Calculated properties

Task: estimate the transition-state theory on rev-vdW-DF2//r2SCAN+rVV10 result for the reaction F* + H* → HF(g) (recombinative desorption) at the two atoms of one dimer (Ge-F and Sn-H) on otherwise Cl-covered Ge(001)-2×1 (2.56 nm² cell) (remark: r2SCAN+rVV10 missed its lab check on barriers).
Answer: log10[k(300 °C)/s⁻¹] 1.3, log10[k(400 °C)/s⁻¹] 3.0 and log10[k(500 °C)/s⁻¹] 4.3

Task: estimate the transition-state theory on r2SCAN+rVV10 result for the ligand transfer F* + Hhfac → hfac* + HF, which hands hfac to a top Sn atom (originally bonded to 5 O and 1 F) on fluorinated rutile SnO2 (110) facet with 9.3 × 10¹⁴ F atoms/cm² (periodic surface cell, 1.29 nm² in area) (remark: this method missed its lab check on barriers; a lower path may exist; sensitive to the slab's thickness; the products lie above the transition state).
Answer: log10 of the rate constant (s⁻¹) from the adsorbed state at 150 °C 1.7, log10 of the rate constant (s⁻¹) from the adsorbed state at 250 °C 3.8 and log10 of the rate constant (s⁻¹) from the adsorbed state at 350 °C 5.1